Within ωB97X-D3(BJ), gaseous InMe2(CH2Ph) (name: (benzyl)dimethylindium) is found to have a Hirshfeld charge on the In atom of 0.58 e, a Hirshfeld charge on each methyl ligand of -0.19 e and a Hirshfeld charge on the benzyl ligand of -0.20 e.

Within r²SCAN+rVV10, the etch step *Al + *OH + HF(g) + NH3(g) → *Al-F + H2O(g) + NH3(g) (HF turning OH into H2O, with NH3 as the proton's relay) on AlN(0001) with 0.75 ML OH and 0.25 ML H2O on the top-layer Al sites (computational cell spanning 1.00 nm² in the surface plane) (remark: other bonds change too; the polar slab has an unscreened field; the surface is metastable, as it has a lower form) is found to have a Al-F distance in the product between the atoms that were meant to bond of 3.33 Å.

a substitutional Al impurity at a lattice site 2.3 Å beneath the (10-11) surface of Ru was studied in r²SCAN+rVV10 on rescaled rev-vdW-DF2 geometries (remark: the same calculation in rev-vdW-DF2 missed its lab check on pure metals), where its substitution energy (Al taken from solid Al, Ru returned to solid Ru) equals -0.67 eV and its segregation energy (from the like site 4.4 Å deep, negative if this site is favored) equals 0.04 eV.

Within r²SCAN + spin-orbit coupling + Boltzmann transport with a constant mean free path, AuGa2 (space group Fm-3m) (r2SCAN structure) (remark: the same calculation in r2SCAN missed its lab check) is found to have an apparent carrier density from the size of the mean Hall coefficient at 295 K of 9.98 ×10²² cm⁻³ and a Hall mobility at 295 K per nm of mean free path of 0.556 cm²/(V s).

a peroxide defect formed by hole self-trapping (charge state +2) in amorphous In-Ga-Zn-O (In:Ga:Zn = 1:4:1) (on atoms no more than a few Å from an O site at the VB top that originally had 1.82 Å Ga–O, 2.00 Å Zn–O and 2.12 Å In–O bonds) was studied in DD-PBE0 (remark: a learned potential made the glass; not checked against measurements, and a related check on crystals missed; one site in one model), where its transition level below conduction band (+2/0) equals 2.81 eV and its transition level above valence band (+2/0) equals 1.14 eV.

the Cu + Ta system (two neutral atoms in free space) (energetically lowest electronic state obtained) was studied in scalar-relativistic r²SCAN, where its energy of the next electron configuration found above the lowest (2.2 Å apart) equals 0.14 eV.

Within r2SCAN, an O atom (bonded to 2 In and 1 Ga; 3.15 Å from the defect) at an O vacancy (charge 0; the missing O was bonded to 2 In and 1 Ga; nearest metals In at 1.4 Å, Ga at 1.7 Å, In at 2.2 Å, Ga at 3.7 Å and Ga at 3.7 Å) in glassy InGaZnO4 (remark: not checked against measurements; a learned potential made the glass; with the core hole its sign may differ) is found to have an initial-state O 1s binding-energy shift (relative to its element's mean in the defect-free film) of -0.07 eV and an initial-state O 1s binding-energy shift (relative to the same atom without the defect) of 0.23 eV.

A Si substitutional on Hf paired with H at an interstitial site in baddeleyite-type HfO2 (charge -1, C1 symmetry, local vibrational mode: the highest of 6, mainly a stretch of Si-H) was studied in r2SCAN, where its harmonic wavenumber equals 2738 cm-1, its harmonic wavenumber (D in place of the defect's H) equals 1969 cm-1 and its harmonic wavenumber (³⁰Si in place of ²⁸Si at the defect's Si) equals 2735 cm-1.